Crystal	Symmetry	Case	Method	Cell volume per atom [Å³/atom]
V5W3Pd4	I4mm	I4mm order with 50% unlike pairs	PBEsol	14.2
BaBiCuS2Se	#63	-	PBEsol	24.5